First-principles data

At the r2SCAN+D3(BJ) level, a sheet of TaWS4 (Pmmn) (3 layers) shows a cleavage energy E_cl of 0.50 J/m^2.